[HSE06-D3(BJ)//r2SCAN+rVV10] amorphous Al2O3 film surface with an areal OH density of 7.2/nm², reaction O-H* + MoF6 → O-MoF5* + HF at a full inhibitor layer of ethanol (bound by EtOH + OH* → C2H5O* + H2O; 5.4 per nm²), 1.11 nm² cell (remark: not checked against measurements; from a constrained structure, not a true saddle; one patch of a glass that a learned potential made; the slab has a lower form): transition-state energy (relative to the separated reactants) = 0.13 eV, activation barrier (from the adsorbed state) = 0.58 eV, shift of the transition-state energy by the inhibitor (inhibited less uninhibited surface, each at its best site) = 1.39 eV
[r2SCAN+rVV10] a-Si3N4 surface bearing 4.3 NH2 groups and 4.3 NH groups per nm², reaction WCl5 → WCl5* (in which the surface's Si-N bond parts), 1.16 nm² cell (remark: this method missed its lab check on barriers; its edge-sharing tetrahedra may be unusually reactive; one patch of a glass that a learned potential made; the slab has a lower form): transition-state energy (relative to the separated reactants) = -1.05 eV
[HSE06-D3(BJ)//r2SCAN+rVV10 with a CCSD(T) cluster correction] α-quartz SiO2(0001) with a silanol number of 9.7 OH/nm² (all geminal), etch step (*O)SiF3 + HCl(g) + H2O(g) → *OH + H2O(g) + SiClF3(g) (HCl breaking the last Si-O back bond, with H2O as the proton's relay; once the site has reacted with 1 HF), 1.44 nm² cell (remark: r2SCAN+rVV10 missed its lab check on barriers): transition-state energy (relative to the separated reactants) = 0.58 eV, reverse barrier (from the adsorbed products) = 1.05 eV
[r2SCAN+rVV10] clean Ru(0001), reaction C4H9S* + NH3 → BuSH + NH2* at a full inhibitor layer of butanethiol (bound by BuSH → C4H9S* + ½ H2; 5.7 per nm²), 1.57 nm² cell (remark: this method missed its lab check on layers' densities and losses; a higher saddle may lie on the way): transition-state energy (relative to the separated reactants) = 1.25 eV